crystal	system	method	remark	vertical optical ionization energy, hole to the valence band, initial charge state +2 [eV]
monoclinic ZrO2	Mg-for-Zr substitution, μ_tot(q = +2) = 2 μB, μ_tot(q = +1) = 1 μB	HISS	the same atoms are lower as another defect; the host also self-traps holes; such values missed their lab check	2.22